Formula, Symmetry, Theory, Result
Al₄Ge₂LaPt, "R3̄m, no. 166", r²SCAN, color coordinate L* 77; a* coordinate in CIELAB color space -1; b* value 3; CIELAB chroma 4
KLiBi2F8, P-1, r²SCAN shifted to the HSE06 gap + SOC, long-wavelength limit of the optical refractive index n_∞ 1.67; electronic contribution to the dielectric constant 2.79; index of refraction n for 589 nm light 1.70; birefringence Δn at long wavelengths 0.037; birefringence at a wavelength of 589 nm 0.041; Abbe coefficient 35
Cl₆In₃La, "P2₁/c, no. 14", r²SCAN+rVV10, zz component of the La electric-field-gradient tensor in its principal axis system 3.94 ×10²¹ V/m²; electric field gradient asymmetry η at the lanthanum nucleus 0.93; absolute value of the nuclear quadrupole coupling constant of lanthanum 19.6 MHz; La NQR frequency ν_NQR (highest line) 3.82 MHz
Mn₅Si₃, "I4/mcm, no. 140", r²SCAN, g(E_F) 0.47 per eV per atom
Al₇Ga₂Y₃, "Cmmm, no. 65", r²SCAN, width of the hyperbolic frequency range 0.00 eV; avg. Im ε_inter for λ from 800 to 2500 nm 45
BaNiRuP2, I-4m2, r²SCAN, "resistivity × MFP, worst axis 28.8 ×10⁻¹⁶ Ω m²; spin polarisation of the current 7 %"
BaCuGdSeTe₂, "Cmcm, no. 63", r²SCAN+rVV10, T_N 1.3 K; mean-field critical temperature 3.3 K; Curie-Weiss temperature θ_CW -3.3 K; spin-wave bandwidth 0.25 meV; maximum spin-wave velocity 0.20 km/s
Sc2Rh6B, Fm-3m, r²SCAN, nearest-neighbour Rh–B distance 2.06 Å; nearest-neighbour Sc–Rh distance 2.82 Å